Simulation summary

Crystal & Symmetry & Case & Method & Result \\
\hline
CuLa$_2$O$_6$Pd & R$\bar{3}$ & under biaxial strain of +3% in the (0001) plane & DFT-PBEsol & average DOS within approximately ±0.2 eV of the Fermi level 0.558 states/eV per atom; E$_{strained}$ − E$_{unstrained}$ 17.33 meV per atom; average of the two in-plane principal stresses (tension taken as positive) 7.762 GPa \\
CoFeTaTi & F$\bar{4}$3m & (001) biaxial strain, ε$_∥$ = -3%, ε$_⊥$ = 0 & DFT-r2SCAN & average DOS within approximately ±0.2 eV of the Fermi level 0.615 states/eV per atom; Fermi velocity averaged over the Fermi surface 3.568 10⁵ m/s; spin polarization around the Fermi energy 60.23 %; max. atomic spin moment m$_s$ 1.321 μB; orbital contribution to the magnetic moment of the most magnetic element 0.058 μB; E$_{strained}$ − E$_{unstrained}$ 35.86 meV per atom \\
Ru$_3$Ti & Pm$\bar{3}$m & - & r²SCAN+SOC & formation energy per atom -0.21 eV per atom \\
O$_2$PdZn & R$\bar{3}$m & - & DFT-r2SCAN & cell volume per atom 11.5 Å³/atom \\
ordered Ba$_{0.5}$Sr$_{0.5}$MgSi & P4mm & under uniaxial strain of -1.2% in the [100] direction & SCAN & average DOS within approximately ±0.2 eV of the Fermi level 0.068 states/eV per atom \\
CoCu$_2$Sc & P4/mmm & - & SevenNet-l3i5 (machine-learned potential) & G$_H$ 36.90 GPa; E$_{VRH}$ 101.0 GPa; c$_{11}$ 155.3 GPa; c$_{12}$ 129.1 GPa; c$_{13}$ 105.4 GPa; c$_{33}$ 163.4 GPa \\
Fe$_5$PdPt$_2$ & Imm2 & using the Mn$_2$Fe$_5$Pd cell parameters & DFT-HSE06 & net spin moment 1.92 μB/atom \\
C$_2$H$_6$Zn & P2$_1$/c & - & GW (G0W0 from r²SCAN) & computed bandgap 6.82 eV \\